Computed values

Crystal & Space group & System & Method & Remark & Surface energy σ [J/m2] \\
\hline
L12 MnPd3 (111) surface & Pm-3m, cubic & 11.1 Å thick layer & HSE06 hybrid DFT & doubtful: it includes the strain energy of another functional's geometry & 1.30 \\
Au3 Ca2 Pd2 (001) surface & C2/m, monoclinic & 6.4 Å thick layer & HSE06 hybrid DFT & doubtful: it includes the strain energy of another functional's geometry & 1.01 \\
Al1 Au4 Pd1 (010) surface & Amm2, orthorhombic & 8.0 Å thick layer & r2SCAN meta-GGA & doubtful: it includes the strain energy of another functional's geometry & 1.00 \\
Ba6 Pd1 Sr2 (111) surface & Fm-3m, cubic & 14.4 Å thick layer & optB88-vdW & doubtful: it includes the strain energy of another functional's geometry & 0.31 \\
C1 Ge1 Si1 (110) surface & I4_1md, tetragonal & 4.7 Å thick layer & PET-MAD-S 1.6 (machine-learned potential) & - & 1.31 \\
Al3 As3 In1 Sb1 (010) surface & Cm, monoclinic & 6.3 Å thick layer & HSE06 hybrid DFT & - & 0.70 \\
Ag2 Cd1 Ge1 Se3 Te1 (010) surface & Cm, monoclinic & 16.8 Å thick layer & PET-OMAD-S (machine-learned potential) & - & 0.34 \\
As2 Cd2 Ra1 (11-20) surface & P-3m1, trigonal & 6.8 Å thick layer & PET-MAD-S 1.6 (machine-learned potential) & - & 0.56 \\
Cd2 Hg2 S1 Te3 (11-20) surface & R3m, rhombohedral & 11.2 Å thick layer & PBEsol+D3(BJ) & doubtful: it includes the strain energy of another functional's geometry & 0.46 \\
Co2 Ru1 Sc3 Sn3 (10-10) surface & P-62m, hexagonal & 19.2 Å thick layer & PET-OMat-S (machine-learned potential) & - & 1.34 \\
Al1 Ru2 Sc3 (101) surface & P4/mmm, tetragonal & 6.1 Å thick layer & PET-MAD-S 1.6 (machine-learned potential) & - & 2.11 \\
TiMnSb & Pnma & (010) surface, 5.7 Å film & DFT-LDA & doubtful: it includes the strain energy of another functional's geometry & 1.74 \\
Ga2 Mn1 O4 (110) surface & C2/m, monoclinic & 11.5 Å thick layer & r2SCAN meta-GGA & not the ground state & 1.07 \\
Bi2 F8 Fe1 (001) surface & C2/m, monoclinic & 8.8 Å thick layer & CHGNet 0.3.0 (machine-learned potential) & - & 0.21 \\
In5 S2 Se1 Te2 (11-20) surface & R-3m, rhombohedral & 8.3 Å thick layer & GGA-PBEsol & - & 0.29 \\
Al5 Co4 Ir1 (010) surface & Cmmm, orthorhombic & 10.1 Å thick layer & r²SCAN+rVV10 & - & 2.70 \\
ordered In0.75Al0.25P (11-20) surface & R-3m, rhombohedral & 3.8 Å thick layer & HSE06 hybrid DFT & doubtful: it includes the strain energy of another functional's geometry & 0.45 \\
CrB4 & Pnnm & (001) surface, 5.7 Å film & r²SCAN+rVV10 & - & 3.57 \\
Bi1 C2 Y4 Zn1 (11-20) surface & P-6m2, hexagonal & 7.2 Å thick layer & MACE-MPA-0 (machine-learned potential) & - & 0.87 \\
Au1 C2 Sb1 Ti4 (11-20) surface & P-6m2, hexagonal & 7.8 Å thick layer & r²SCAN+SOC & doubtful: it includes the strain energy of another functional's geometry & 1.81 \\
Hf2CrN3 & I4/mmm & (001) surface, 19.7 Å film & r²SCAN+rVV10 & doubtful: it includes the strain energy of another functional's geometry & 1.45 \\
Co4 Cu1 Pt5 (101) surface & P4/mmm, tetragonal & 10.6 Å thick layer & r²SCAN+rVV10 & doubtful: it includes the strain energy of another functional's geometry & 2.44 \\
LaRhPdIn2 & P4/nmm & (100) surface, 6.8 Å film & GGA-PBEsol & - & 1.11 \\
Ag1 Cu6 (11-20) surface & R-3, rhombohedral & 3.4 Å thick layer & GGA-PBEsol & - & 1.71 \\